Simulation summary

Compound, Case, Theory, Remark, Result
O_i in low-density a-InGaZnO4 (ρ = 5.24 g/cm³), "at a site where it rests at charge 0 as a peroxide ion, with O bonded to Ga at 1.99 Å, In at 2.21 Å, and O bonded to Zn at 2.07 Å, In at 2.25 Å, Zn at 2.29 Å", HSE06, "a learned potential made the glass; not checked against measurements, and a related check on crystals missed; a single hole may be bound too weakly; one site in one model; a lower form of another sort isn't counted", Ec − ε(−/0) 0.33 eV; acceptor ionization energy (−/0) 2.16 eV
B4 zinc oxide, Ir dopant on a Zn site (Ir_Zn), DD-RSH-CAM, a further charge may be stable, most positive thermodynamically stable charge state 3 e; lowest charge state that is stable 0.00 e
adsorbed N2H4 on a fluorinated monoclinic HfO2 (-111) surface carrying 18.3 F atoms per nm², "non-dissociative adsorption, θ = 0.76 nm⁻²", RPBE-D3//r2SCAN+rVV10, "not checked against measurements; the surface is metastable, as it has a lower form; a bond of the surface opens", adsorption energy E_ads (negative = exothermic) -1.30 eV
bare Ru(0001), "C atom (in C5H4; bonded to H and 2 C, and to Ru of the surface; C-C 1.41 to 1.47 Å, C-surface Ru 2.46 Å; one of 2 alike) of the adsorbed product of the step C5H5* → C5H4* + H* (earlier: Cp is adsorbed alone), coverage 0.99 per nm²", r2SCAN ΔSCF on r2SCAN+rVV10 geometries, not checked against measurements; the product may have lower forms, "core-level C 1s binding-energy shift (relative to C bonded to H and 2 C in gaseous CpH, 1.35 and 1.46 Å from its heavy neighbours, after adding the adsorbate-free surface's work function) -1.21 eV; initial-state part of the C 1s shift (relative to C bonded to H and 2 C in gaseous CpH, 1.35 and 1.46 Å from its heavy neighbours, after adding the adsorbate-free surface's work function) 1.97 eV; final-state (screening) part of the C 1s shift (relative to C bonded to H and 2 C in gaseous CpH, 1.35 and 1.46 Å from its heavy neighbours, after adding the adsorbate-free surface's work function) -3.18 eV"